Computed values

La2FeIr3 (space group R-3m) by r2SCAN → density 13.38 g/cm³, energy above competing phases 19 meV/atom, cohesive energy 6.29 eV/atom, states at Fermi level 0.66 per eV per atom